Crystal & Symmetry & Functional & Mean atomic volume [Å3/atom] \\
\hline
HfZrSn & P4/nmm & N12 & 22.0 \\